Cu4OS (space group P-43m) by PBEsol → unit-cell parameter a 4.540 angstrom, mass density 5.365 g/cm3, average nearest-neighbor distance 1.880 angstrom, average distance from S to its 4 nearest neighbors 2.095 angstrom
cubic Ag4SO (space group P-43m) by MACE-MPA-0 (machine-learned potential) → formation enthalpy -0.2 eV/atom
Hf3N4 (space group I41/amd), In substituting for Hf (4-fold site), 1 in 12 by LAK (remark: doubtful: it includes the strain energy of another functional's geometry) → substitutional energy 5.4 eV
rhombohedral CuGaTe2 (space group R3m), magnesium substituting for copper, on 1 of 7 sublattice sites by PBEsol → unit-cell parameter a 4.306 angstrom, unit-cell edge length c 20.69 angstrom, mean distance between the dopant and its 4 nearest neighbours 2.762 angstrom, ΔV_atom/V_atom 2.921 %
trigonal Ga2AlN3 (space group P3m1), carbon substituting for nitrogen (next to 4 Ga), +4.5% biaxial strain in the (0001) plane (cubic {111}), 1 in 12 substituted by PBEsol (remark: doubtful: the moment doesn't fit the electron count, so bands are partly filled on this k-mesh) → total spin magnetic moment of the cell 0.541 μB, highest spin moment of any atom 0.121 μB
SnSi2Ge3 (space group I-4m2), (100) surface, 6.1 Å film, hydrogen-capped by RPBE (remark: doubtful: it includes the strain energy of another functional's geometry) → excess energy per unit surface area vs. the bulk and free H2 molecules 0.147 J m⁻²
trigonal In3GaTeSe3 (space group P3m1), bismuth substituting for selenium (site 3 of 3), on 1 of 12 sublattice sites by PBE+D3(BJ) → unit-cell parameter a 4.074 angstrom, unit-cell edge length c 16.51 angstrom, mean distance between the dopant and its 3 nearest neighbours 2.849 angstrom, ΔV_atom/V_atom 1.504 %
triclinic Ca2Be4As3P (space group P1), selenium substituting for arsenic (site 2 of 3), on 1 of 15 sublattice sites by PBE (remark: doubtful) → substitutional energy -0.1 eV